{"compound": "Ni", "space_group": "Fm-3m", "system": "free-standing 0.8 nm thick (111) film, 4 atomic layers", "method": "RPBE on rescaled PBEsol geometries", "max. site magnetic moment [μB]": 0.70, "lowest signed atom-resolved magnetic moment (positive along the largest moment) [μB]": 0.69, "Σμ_i over all atoms in the 4-atom cell [μB]": 2.78}